Simulation summary

We ran r2SCAN molecular dynamics on the recoil ejection of Cl from the surface of H-passivated Si(111) (initially one H per top-layer Si) with HCl added at a coverage of 2.6 nm⁻² (kick along the outward normal to the Cl atom, which has 1 Cl-Si bond to the surface and is outermost, 1.15 nm² cell at 0 K, one trajectory after a recoil of 3.997 eV, the departing fragment being the kicked atoms with any ligands that hung on them, less any that have broken away) and found that its restoring force acting on the outgoing fragment, t = 12.9 fs is 1.74 eV/Å, its restoring force acting on the outgoing fragment, t = 23.67 fs is 2.24 eV/Å, its restoring force acting on the outgoing fragment, t = 39.07 fs is 2.47 eV/Å, its restoring force acting on the outgoing fragment, t = 65.47 fs is 0.51 eV/Å, its restoring force acting on the outgoing fragment, t = 98.47 fs is 1.59 eV/Å and its restoring force acting on the outgoing fragment, t = 212.87 fs is -1.47 eV/Å.

When an In atom (bonded to 5 O; to 6 O without the defect; 2.37 Å from the defect) at an O vacancy (charge +2; the missing O was bonded to 4 In; nearest metals In at 2.4 Å, In at 2.4 Å, In at 2.4 Å, In at 2.5 Å and In at 3.1 Å) in amorphous In2O3 is calculated with HSE06 on r2SCAN geometries (remark: such values missed their lab check, which had only other elements; a learned potential made the glass), the quadrupole coupling constant C_Q of ¹¹⁵In is -416 MHz.

We ran harmonic transition-state theory on r2SCAN+rVV10//rev-vdW-DF2 on the reaction Co(CO)3(NO)* → Co(CO)2(NO)* + CO* on Co/Si-terminated CoSi(100) precovered with 6.8 Cl per nm² (1.17 nm² cell) (remark: the same calculation in rev-vdW-DF2 missed its lab check on clean surfaces' barriers; the surface itself rearranges; the layer rearranges into a higher form than its reference, and a lower one may exist; the slab's lower magnetic state isn't used; may be too fast, as any rise to the separated fragments isn't counted) and found that its log10 of the reactive sticking coefficient at 300 °C, neglecting site blocking by the layer is -0.3.

We ran r2SCAN+rVV10//rev-vdW-DF2 on the reaction Ti(CH3)Cl3* → Ti(CH3)Cl2* + Cl* on Si-terminated C54-TiSi2(111) precovered with 5.9 I per nm² (1.36 nm² cell) (remark: the same calculation in rev-vdW-DF2 missed its lab check on clean surfaces' barriers; an adsorbed state may be short-lived; the layer has a lower arrangement that the search missed) and found that its energy barrier for the surface reaction from the adsorbed initial state is 0.35 eV.

We ran RPBE on r2SCAN geometries on Bi migration by the vacancy mechanism in TaN [P-6m2] (on N's site, paired with a vacancy of N) (remark: not checked against measurements; a structure wasn't relaxed in its final electronic state; activation energies built on it missed their lab check) and found that its barrier to migration parallel to the (001) plane is 4.13 eV, its upper limit on the migration energy for diffusion in all three dimensions is 5.62 eV and its maximum saddle-point energy of the dopant-moving jumps, with the lowest dopant–vacancy pair as zero is 3.35 eV.

We ran ωB97M-V/SMD//B3LYP-D4 on F⁻ attack with NH4⁺ on the Ge-Ge bond of GeH2(OH)-GeH3 in aqueous solution (germanium cluster model) (3 further explicit waters, etchant at 1 mol/L, its parts already together, associative path) (remark: this method missed its lab check) and found that its electronic energy of the reactant complex relative to the isolated reactants is -42.7 kJ mol⁻¹, its first-intermediate (adduct) electronic energy relative to the free reactants is -24.6 kJ mol⁻¹, its Eel(TS2, Ge–Ge breaking) − Eel(separated reactants) is 62.7 kJ mol⁻¹, its electronic energy of the second intermediate (bond cleaved, new group on the central atom) relative to the separated reactants is 55.2 kJ mol⁻¹, its TS3 electronic energy (H transfer, vs. free reactants) is 83.3 kJ mol⁻¹ and its electronic energy of the product complex relative to the isolated reactants is -26.8 kJ mol⁻¹.

We ran harmonic transition-state theory on RPBE//rev-vdW-DF2 on the reaction Ti(N(CH3)2)2Cl2* + H* → Ti(N(CH3)2)2Cl* + HCl* on Al-terminated γ-TiAl(110) precovered with 6.6 H per nm² (1.37 nm² cell) (remark: the layer rearranges into a lower form than its reference; the layer has a lower arrangement that the search missed; only an estimate, as no saddle converged; may be too fast, as any rise to the separated fragments isn't counted) and found that its log10 k_fwd (s⁻¹ per site, unit coverages) at 200 °C is -4.6, its log10 k_fwd (s⁻¹ per site, unit coverages) at 300 °C is -1.4 and its log10 k_fwd (s⁻¹ per site, unit coverages) at 400 °C is 0.9.

We ran optB86b-vdW on r2SCAN geometries on interstitial sodium (Na_{i}) in orthorhombic Ni2 Si1 [Pnma] (remark: not checked against measurements; the whole cell distorts, so it may depend on the cell's size; it pushes an atom of Ni off its site) and found that its E_sol(Na) vs. bulk Na is 5.04 eV.

When the reaction H* + H* → H2(g) (recombinative desorption) at two bonded surface atoms (Ga-H and N-H) on otherwise clean GaN(10-10), with one Sc atom in the nearest like top site that isn't bonded to the site (1.32 nm² cell) is calculated with r2SCAN+rVV10, the ΔZPE‡ is -0.18 eV and the difference in zero-point energy between the separated products and the reactant state (products minus reactant) is -0.23 eV.

We ran transition-state theory on rev-vdW-DF2//r2SCAN+rVV10 on the etch step (*Si)SiCl3 → *SiCl + SiCl2(g) (SiCl2 leaving; once the site has reacted with 2 HCl) on Si0.5Ge0.5(100)-(2×1), with one Cl on each dimer atom (at the Si that starts bonded to Cl at 2.04, Cl at 2.04, Cl at 2.04 and Si at 2.38 Å, whose 2.04 Å bond breaks, whose 2.38 Å bond breaks, 1.22 nm² cell) (remark: r2SCAN+rVV10 missed its lab check on barriers; includes the strain of a crowded layer; one random arrangement of the alloy) and found that its log10 of the barrier-crossing rate constant in s⁻¹ at 25 °C is -10.1, its log10 of the barrier-crossing rate constant in s⁻¹ at 250 °C is -0.1 and its log10 of the barrier-crossing rate constant in s⁻¹ at 600 °C is 5.3.

When a complex of a silicon-on-carbon antisite defect and a vanadium-on-silicon substitution in 4H-SiC (4H polytype, charge +3, on the C site with 4 Si at 1.88 to 1.90 Å, atom: Si with 3 C at 1.83 to 1.94 Å and 1 V at 2.33 Å, 2.0 Å from the defect) is calculated with HSE06 ΔSCF on r2SCAN geometries (remark: such values missed their lab check; the frozen core may make Si's shifts 10 to 20% too large), the silicon 2p core-electron binding energy minus its value at the same site in the defect-free lattice is 0.91 eV and the Si 2p binding energy minus its site-averaged value in the defect-free lattice is 0.89 eV.

When an O atom (neighbours Zn at 1.98 Å (which has 4 O), Zn at 2.00 Å (4 O), In at 2.08 Å (5 O), In at 2.29 Å (6 O)) in amorphous In-Zn mixed oxide with a molar In-to-Zn ratio of 1:5 (defect-free, quenched sample 5, 1 eV broadening, energy scale calibrated to ZnO's measured peak) is calculated with r2SCAN with half a core hole (remark: such values missed their lab check; a learned potential made the glass), the oxygen K-edge photoabsorption onset (defined by σ reaching 0.25 Mb) is 531.49 eV, the centroid energy of the O K-edge absorption spectrum between 528 and 548 eV is 538.57 eV, the E_peak (O K-edge XAS, peak 1 of 2) is 533.7 eV and the O K-edge XAS peak position (peak 2 of 2) is 537.5 eV.